one-shot HSE06 on r²SCAN+rVV10 orbitals and geometries gives a freestanding HfO2 membrane with (001) faces and 6 cation layers, derived from the polar oIII polymorph (Pca2_1) (polar axis ∥ c, H2O coverage of 2 per 26 Å² cell on each face, face signs from as-cut P) (remark: not checked against measurements; the film left that phase as it relaxed, and what it became depends on the search) a surface excess energy per unit area relative to the parent crystal and gaseous H2O at 0 K, averaged over both sides of -0.140 J m-2 and an energy above the monoclinic bulk (space group P21/c), with H2O referenced to the free molecule at 0 K of 33.6 meV per cation. RPBE//r²SCAN+rVV10 gives the etch step HBr(g) → Br (on 1 Ti) + H (on 1 O), with the surface's Ti-O parted (HBr splitting its H-Br bond, starting over Ti and O) on clean anatase TiO2(001) (1.28 nm² slab cell) (remark: not checked against measurements; the surface is metastable, as it has a lower form) a ΔE_rxn (separated reactants → product) of -1.69 eV. DFT (r2SCAN) gives TaAl3 (tantalum trialuminide) in #139 (D0₂₂ structure, compressive loading in the [001] direction, remaining stresses relaxed) a deformation energy (0.8% compressive strain) of 0.9 meV atom⁻¹, a deformation energy (2% compressive strain) of 5.7 meV atom⁻¹, a deformation energy (4% compressive strain) of 23.2 meV atom⁻¹, a deformation energy (6% compressive strain) of 53.3 meV atom⁻¹, a deformation energy (8% compressive strain) of 96.2 meV atom⁻¹ and a deformation energy (10% compressive strain) of 151.7 meV atom⁻¹. rev-vdW-DF2 gives θ-CuAl2(101), Al/Cu-terminated, covered by an atomic Si adlayer (slab cell with a surface area of 1.41 nm²) (remark: not checked against measurements; lies above a mixture of thinner and denser layers in rev-vdW-DF2) an average formation energy per adsorbate with respect to SiH4 and H2 gases, 10.7 adsorbates/nm² of -0.05 eV. RPBE//r²SCAN+rVV10 gives the etch step *Al + *NH2 + HBr(g) → *Al-Br + NH3(g) (HBr turning NH2 into NH3; once the site has reacted with 1 HBr) on (10-10) face of AlN with one F adsorbed on each topmost Al site and one H on each topmost N site (A_cell = 0.93 nm²) (remark: not checked against measurements; other bonds change too; the reference surface relaxed to a lower form) a ΔE_rxn (separated reactants → separated products, best site found) of 0.56 eV. optB88-vdW on rev-vdW-DF2 geometries gives an ordered monolayer of the carboxylic acid C19H38O2 (R-COOH → RCOO* + ½ H2, R = octadecyl) on bare Co(0001) (remark: not checked against measurements; a small difference, which magnifies errors) a differential reaction energy per molecule from 3.81 to 4.76 molecules/nm² (negative = favorable) of -3.4 eV and a differential reaction energy per molecule from 4.76 to 5.44 molecules/nm² (negative = favorable) of -3.2 eV. binary-encounter-Bethe (BEB) theory on Hartree-Fock orbitals with an ωB97M-V threshold gives gaseous SiHClBr (name: bromochlorosilyl radical) (remark: this method missed its lab check) a peak electron-impact total ionization cross section (TICS) of 10.4 Å². PBE0-D3(BJ)/SMD//B3LYP-D4 gives the oxidative attack of HO2⁻ on the Si–Si bond of the SiH(SiH3)2–SiH3 cluster model of Si in water (6 additional explicit water molecules, 1 M etchant, stepwise oxidation) (remark: this method missed its lab check) a complexation free energy at 25 °C (reactant complex minus separated reactants) of 39.4 kJ/mol, a relative Gibbs energy of TS1 (Si-O formation, 25 °C, separated reactants taken as zero) of 43.6 kJ/mol, a Gibbs energy of the uncleaved intermediate referenced to infinitely separated reactants at 25 °C of 31.2 kJ/mol, a ΔG(TS2) vs. separated reactants, 2 Si–O bonds forming, Si–Si breaking, O–O breaking, T = 25 °C of 56.7 kJ/mol and a product-complex free energy at 25 °C, referenced to the free reactants of -456.6 kJ/mol. TASK on r²SCAN geometries predicts that InGaZnO4 (R3m) with [Sb_Ga] = 7.7×10²⁰ cm⁻³ (6.25% of all Ga sites) (Ga and Zn each in their own layers, supercell of neutral dopants, lattice constants from undoped r2SCAN, 3m dopant site, SOC not included) (remark: not checked against measurements; another form is close in energy, and other methods may prefer it) has a calculated ⟨E⟩ − E_VBM of the Sb s gap level of 1.91 eV, a calculated lower bound of the Sb s defect band in the gap, referenced to the VB edge of 1.71 eV, a calculated top of the antimony s level in the band gap relative to the valence band maximum of 1.96 eV, a Sb s gap-state filling of 100 % and a Sb site projection of the Sb s impurity level in the gap of 32 %. r²SCAN molecular dynamics predicts that one impact of a neutral 50 eV Ar atom on monolayer MoS2 (incidence angle 55° from the surface normal, impact parameters 1.18 and 1.53 Å to two top-layer S atoms, slab at 0 K, depth measured from the topmost host atom, positive inward) (remark: one trajectory, not a mean) has a projectile kinetic energy at 0.8 fs of 50.02 eV, a projectile kinetic energy at 5 fs of 50.00 eV, a projectile kinetic energy at 9.2 fs of 49.93 eV, a projectile kinetic energy at 13.4 fs of 49.72 eV, a projectile kinetic energy at 17.6 fs of 48.66 eV and a projectile kinetic energy at 21.9 fs of 44.46 eV. ωB97M-V without VV10//ωB97X-D3(BJ) gives gaseous BCpMe2 (name: (cyclopentadienyl)dimethylborane) a permanent dipole moment (PDM) of 0.45 D. rev-vdW-DF2 gives CH3CH(CH3)CH3 adsorbed on Al/Cu-terminated η2-CuAl(001) (axes b < c < a) a zero-point energy change on adsorption (ΔZPE) of -0.01 eV, a Bader net charge Q_ads of -0.08 e, an adsorption-induced work function shift Δφ for a surface area of 1.23 nm² per adsorbate of -0.21 eV and an ω_max of the adsorbate (harmonic) of 2994 1/cm.